{"compound": "cubic manganese aluminum", "space_group": "#221", "method": "HISS", "electronic DOS in a window of about ±0.4 eV centered on the Fermi energy [states/eV per atom]": 0.290, "spin polarisation in the vicinity of the Fermi level [%]": -52.99, "maximum local spin moment [μ_B]": 4.038, "observed": "MnAl (τ, P4/mmm): ordered moment 1.94 μB (for Mn)"}
{"compound": "orthorhombic Al6RhIr5", "space_group": "#65", "system": "neutral rhodium antisite on the iridium site (Rh_Ir) (site 2 of 3), 36 atoms per supercell, pure elements as reference", "method": "optB88-vdW", "remark": "doubtful: it includes the strain energy of another functional's geometry", "formation enthalpy [eV]": -0.35}
{"compound": "Pt5Se7Te3", "space_group": "Cm", "system": "sheet, 2 layers", "method": "r²SCAN+D3(BJ)", "energy of cleavage [J m-2]": 0.54}
{"compound": "monoclinic niobium tetratelluride", "space_group": "#15", "system": "copper-for-niobium substitution (Cu_Nb), 1-in-6 replacement", "method": "DFT-LDA", "remark": "doubtful: it includes the strain energy of another functional's geometry", "energy of substitution [eV]": 3.02}
{"compound": "tetragonal Pt2Ta", "space_group": "#139", "method": "PET-MAD-S 1.6 (machine-learned potential)", "shear modulus (VRH average) [GPa]": 55.82, "Hill Young's modulus E_H [GPa]": 154.8, "C11 [GPa]": 261.5, "C12 [GPa]": 251.1, "C13 [GPa]": 157.2, "C33 [GPa]": 399.9}
{"compound": "tetragonal AlHf2", "space_group": "#140", "method": "r²SCAN+rVV10+SOC", "remark": "doubtful: it includes the strain energy of another functional's geometry", "formation energy [eV/atom]": -0.31}
{"compound": "rhombohedral Sb8Te3", "space_group": "#166", "method": "MS2", "electronic DOS in a window of about ±0.4 eV centered on the Fermi energy [states/eV per atom]": 0.193}
{"compound": "hexagonal Al2Ag3La", "space_group": "#191", "system": "silicon-for-aluminum substitution (Si_Al), 1-in-12 replacement", "method": "r²SCAN+SOC", "remark": "doubtful: it includes the strain energy of another functional's geometry", "energy of substitution [eV]": 0.49}